We ran TASK on Ga3PAsSb [Cmc21] and found that its computed Eg is 1.12 eV.
When Ga5PAs2Sb2 [Cm] is calculated with BEEF-vdW (remark: doubtful: the gap is so narrow that the bands may be crossed or inverted), the computed Eg is 0.14 eV.
We ran HSE06 on the (100) surface of LiCl2 [P-1] (17.5 Å film) and found that its computed Eg is 4.24 eV.
When the (100) surface of La-Ti-Rh compound LaTi2Rh2 [I4/mmm] (film thickness 8.5 Å) is calculated with HSE06, the computed Eg is 0.00 eV.
When the lanthanum indium oxide La4In2O [I4/mmm] is calculated with HSE06, the computed Eg is 0.00 eV.
We ran evGW0@r2SCAN on Sn3Ge3N8 [Imm2] and found that its computed Eg is 1.77 eV.
When Sr3Mg2Au3Sn [Amm2] is calculated with HSE06, the computed Eg is 0.00 eV.
When a film, in (100) orientation, of Rh-Sn compound Rh3Sn4 (~12 Å thick, outermost Rh replaced by Ni) is calculated with r²SCAN, the computed Eg is 0.00 eV.